Simulation summary

| Compound | Space group | Functional | Electron band mass [m₀] | experiment |
|---|---|---|---|---|
| 3C-SiC | F-43m | optB88-vdW | 0.30 | electron mass 0.31 m_e (zincblende) |